According to r²SCAN, the Σ5 (001) twist grain boundary in bcc Mo has a d<sub>min</sub>(Mo-Mo) of 2.51 Å.